At the r2SCAN meta-GGA level, CoSi2 (Fm-3m) (fluorite-type structure, in uniaxial strain normal to (100), lateral lattice held) (remark: not checked against measurements; run without spin, though a magnetic state lies lower at the highest stress; approximate; only a few wavevectors were tested) shows a critical true stress σ_c (phonon instability occurs first) of 31.1 GPa and a tensile engineering strain at first instability of 25.2 %.

According to r2SCAN meta-GGA, LiO3Ta (R3c) (LiNbO3-type, equibiaxial tensile strain in the (10-10) plane, relaxed along the plane normal) (remark: not checked against measurements; approximate; only a few wavevectors were tested) has an ideal strength (true stress, limited by elastic instability) of 12.6 GPa and an equibiaxial engineering strain at the onset of instability of 5.8 %.